Computed values

Task: estimate the vdW-DF3-opt2 result for Hf₅CuZn₄ intermetallic [#123].
Answer: average DOS within approximately ±0.2 eV of the Fermi level 0.695 states/eV per atom

Task: estimate the r²SCAN result for a (110) slab of CsCl-type zirconium cobalt (t_film = 11.1 Å) (remark: not the ground state).
Answer: mean nearest-neighbour (NN) spacing 2.692 Å, separation of the film's two opposite outermost atomic planes 9.165 Å and minimum interatomic distance 2.568 Å